First-principles data

Within TASK, Cd1 P2 (space group Pna21, no. 33) (at 4 GPa) is found to have a conduction-band effective mass of 0.53 m_e.